Within LAK + Boltzmann transport with a constant relaxation time, NiAs-type PdTe (r2SCAN structure) (remark: the same calculation in r2SCAN missed its lab check on Hall coefficients for a constant mean free path; the mean Hall coefficient's sign depends on the scattering that is assumed) is found to have an ordinary weak-field Hall coefficient at 295 K (negative if electron-like) (field along a) of 1.94 ×10⁻¹⁰ m³/C, an ordinary weak-field Hall coefficient at 295 K (negative if electron-like) (field along c) of -1.47 ×10⁻¹⁰ m³/C and an ordinary weak-field Hall coefficient at 295 K (negative if electron-like) (averaged over directions) of 0.804 ×10⁻¹⁰ m³/C.

SrSn (Cmcm) (r2SCAN structure, axes c < a < b) was studied in LAK + Boltzmann transport with a constant mean free path (remark: the same calculation in r2SCAN missed its lab check; the mean Hall coefficient's sign depends on the scattering that is assumed; so anisotropic that a polycrystal's value can lie far from the mean), where its ordinary weak-field Hall coefficient at 295 K (negative if electron-like) (field along a) equals -20.0 ×10⁻¹⁰ m³/C, its ordinary weak-field Hall coefficient at 295 K (negative if electron-like) (field along b) equals 13.2 ×10⁻¹⁰ m³/C, its ordinary weak-field Hall coefficient at 295 K (negative if electron-like) (field along c) equals -7.87 ×10⁻¹⁰ m³/C and its ordinary weak-field Hall coefficient at 295 K (negative if electron-like) (averaged over directions) equals -4.91 ×10⁻¹⁰ m³/C.

Within r²SCAN + Boltzmann transport with a constant relaxation time, LaNiAsO (P4/nmm) (r2SCAN structure) (remark: this method missed its lab check on Hall coefficients for a constant mean free path; the mean Hall coefficient's sign depends on the scattering that is assumed; so anisotropic that a polycrystal's value can lie far from the mean; numerically unsure, as it hardly conducts in one direction) is found to have an ordinary weak-field Hall coefficient at 295 K (negative if electron-like) (field along a) of -3.40 ×10⁻¹⁰ m³/C, an ordinary weak-field Hall coefficient at 295 K (negative if electron-like) (field along c) of -1.17 ×10⁻¹⁰ m³/C and an ordinary weak-field Hall coefficient at 295 K (negative if electron-like) (averaged over directions) of -2.66 ×10⁻¹⁰ m³/C.

Within r²SCAN with spin–orbit coupling + Boltzmann transport with a constant relaxation time, LuCoC2 (Amm2) (r2SCAN structure, axes a < b < c) (remark: the same calculation in r2SCAN missed its lab check on Hall coefficients for a constant mean free path; a component's sign depends on the scattering that is assumed; so anisotropic that a polycrystal's value can lie far from the mean) is found to have an ordinary weak-field Hall coefficient at 295 K (negative if electron-like) (field along a) of 6.34 ×10⁻¹⁰ m³/C, an ordinary weak-field Hall coefficient at 295 K (negative if electron-like) (field along b) of -0.393 ×10⁻¹⁰ m³/C, an ordinary weak-field Hall coefficient at 295 K (negative if electron-like) (field along c) of -4.69 ×10⁻¹⁰ m³/C and an ordinary weak-field Hall coefficient at 295 K (negative if electron-like) (averaged over directions) of 0.420 ×10⁻¹⁰ m³/C.

Within PBEsol + Boltzmann transport with a constant mean free path, GeP3 (R-3m) (r2SCAN structure) (remark: the same calculation in r2SCAN missed its lab check) is found to have an ordinary weak-field Hall coefficient at 295 K (negative if electron-like) (field along a) of -2.03 ×10⁻¹⁰ m³/C, an ordinary weak-field Hall coefficient at 295 K (negative if electron-like) (field along c) of -2.56 ×10⁻¹⁰ m³/C and an ordinary weak-field Hall coefficient at 295 K (negative if electron-like) (averaged over directions) of -2.20 ×10⁻¹⁰ m³/C.

D022 TaPd3 (I4/mmm) was studied in r²SCAN + Boltzmann transport with electron-phonon scattering (remark: this method missed its lab check on Hall coefficients for a constant mean free path), where its ordinary weak-field Hall coefficient at 295 K (negative if electron-like) (field along a) equals 4.09 ×10⁻¹⁰ m³/C, its ordinary weak-field Hall coefficient at 295 K (negative if electron-like) (field along c) equals 3.33 ×10⁻¹⁰ m³/C, its ordinary weak-field Hall coefficient at 295 K (negative if electron-like) (averaged over directions) equals 3.83 ×10⁻¹⁰ m³/C and its phonon-limited Hall mobility at 295 K (from the means over directions) equals 39 cm²/(V s).

Within LAK + Boltzmann transport with a constant mean free path, Ti3O (P312) (r2SCAN structure) (remark: the same calculation in r2SCAN missed its lab check; a component's sign depends on the scattering that is assumed) is found to have an ordinary weak-field Hall coefficient at 295 K (negative if electron-like) (field along a) of -2.16 ×10⁻¹⁰ m³/C, an ordinary weak-field Hall coefficient at 295 K (negative if electron-like) (field along c) of -1.48 ×10⁻¹⁰ m³/C and an ordinary weak-field Hall coefficient at 295 K (negative if electron-like) (averaged over directions) of -1.93 ×10⁻¹⁰ m³/C.

body-centered cubic Sr was studied in PBEsol + Boltzmann transport with electron-phonon scattering (remark: the same calculation in r2SCAN missed its lab check on Hall coefficients for a constant mean free path), where its ordinary weak-field Hall coefficient at 295 K (negative if electron-like) equals 25.8 ×10⁻¹⁰ m³/C and its phonon-limited Hall mobility at 295 K equals 130 cm²/(V s).

Within LAK + Boltzmann transport with a constant relaxation time, Lu5Ir2 (C2/c) (r2SCAN structure, axes b < c < a) (remark: the same calculation in r2SCAN missed its lab check on Hall coefficients for a constant mean free path) is found to have an ordinary weak-field Hall coefficient at 295 K (negative if electron-like) (averaged over directions) of -6.45 ×10⁻¹⁰ m³/C.

Within PBEsol + Boltzmann transport with a constant relaxation time, Ta2Co (I4/mcm) (r2SCAN structure) (remark: the same calculation in r2SCAN missed its lab check on Hall coefficients for a constant mean free path) is found to have an ordinary weak-field Hall coefficient at 295 K (negative if electron-like) (field along a) of 2.94 ×10⁻¹⁰ m³/C, an ordinary weak-field Hall coefficient at 295 K (negative if electron-like) (field along c) of -1.10 ×10⁻¹⁰ m³/C and an ordinary weak-field Hall coefficient at 295 K (negative if electron-like) (averaged over directions) of 1.59 ×10⁻¹⁰ m³/C.

Hf2Ag (I4/mmm) (r2SCAN structure) was studied in PBEsol + Boltzmann transport with a constant mean free path (remark: the same calculation in r2SCAN missed its lab check), where its ordinary weak-field Hall coefficient at 295 K (negative if electron-like) (field along a) equals 4.18 ×10⁻¹⁰ m³/C, its ordinary weak-field Hall coefficient at 295 K (negative if electron-like) (field along c) equals 2.41 ×10⁻¹⁰ m³/C and its ordinary weak-field Hall coefficient at 295 K (negative if electron-like) (averaged over directions) equals 3.59 ×10⁻¹⁰ m³/C.

Within PBEsol + Boltzmann transport with a constant relaxation time, NiAs-type PtSb (P63/mmc) (r2SCAN structure) (remark: the same calculation in r2SCAN missed its lab check on Hall coefficients for a constant mean free path) is found to have an ordinary weak-field Hall coefficient at 295 K (negative if electron-like) (field along a) of -0.223 ×10⁻¹⁰ m³/C, an ordinary weak-field Hall coefficient at 295 K (negative if electron-like) (field along c) of -1.66 ×10⁻¹⁰ m³/C and an ordinary weak-field Hall coefficient at 295 K (negative if electron-like) (averaged over directions) of -0.702 ×10⁻¹⁰ m³/C.